Computed values

formula & symmetry & theory & wavelength of the dip in R(λ) [nm] & reflectance at the dip minimum [%] \\
\hline
Sr$_{2}$In$_{3}$Ge & Cm, No. 8 & r2SCAN meta-GGA & 690 & 51 \\
Y$_{3}$NbRu$_{4}$ & P4/mmm, No. 123 & r2SCAN meta-GGA & 480 & 45 \\
SrCaPd & P2$_{1}$/c, No. 14 & r2SCAN meta-GGA & 400 & 35 \\
ScPdAuZn & F$\bar{4}$3m, No. 216 & r2SCAN meta-GGA & 540 & 31 \\
Sc$_{4}$Pt$_{2}$Sn & P6$_{3}$/mmc, No. 194 & r2SCAN meta-GGA & 410 & 36 \\
Sc$_{2}$MgPt$_{4}$Ga & P4/mmm, No. 123 & r2SCAN meta-GGA & 400 & 36 \\
Pt$_{3}$Si$_{4}$ & C2/m, No. 12 & r2SCAN meta-GGA & 470 & 37 \\
MgHf$_{2}$Ir$_{2}$ & P4/mbm, No. 127 & r2SCAN meta-GGA & 570 & 43 \\
Y$_{3}$Mg$_{3}$Ir$_{2}$Cu & P$\bar{6}$2m, No. 189 & r2SCAN meta-GGA & 460 & 55 \\
YFe & P63/mmc & r2SCAN+rVV10 & 460 & 47 \\
ScPSe & P4/nmm, No. 129 & r2SCAN meta-GGA & 560 & 38 \\
LiAuAl & P6$_{3}$/mmc, No. 194 & r2SCAN meta-GGA & 420 & 58 \\
PrRh3C & Pm-3m, cubic & r2SCAN meta-GGA & 670 & 49 \\
Sc2Zn16Sn & R3m & r2SCAN meta-GGA & 670 & 59 \\
La4AgSe2S & P2/m & r2SCAN+rVV10 & 530 & 16 \\
Sr$_{4}$TlSb$_{3}$O & I4/mcm, No. 140 & r2SCAN+rVV10 & 510 & 33 \\
TiF & R$\bar{3}$m, No. 166 & r2SCAN+U+rVV10 & 520 & 36 \\
Ca$_{2}$ZnIn$_{2}$ & C2/m, No. 12 & r2SCAN meta-GGA & 420 & 49 \\
Sr$_{2}$PtAs$_{2}$ & C2/m, No. 12 & r2SCAN+rVV10 & 690 & 33 \\
Sr2Cu4SnAs3 & P-4m2 & r2SCAN meta-GGA & 560 & 32 \\
BaLa(BO$_{3}$)$_{2}$ & R$\bar{3}$, No. 148 & r2SCAN meta-GGA & 590 & 2 \\
Cs$_{2}$Hg$_{2}$SnBr$_{4}$ & I4/mmm, No. 139 & r2SCAN+rVV10 & 610 & 15 \\
SrHg$_{2}$ & P6/mmm, No. 191 & r2SCAN meta-GGA & 410 & 30 \\
ScCu5Zn2 & P4/mmm & r2SCAN meta-GGA & 520 & 42 \\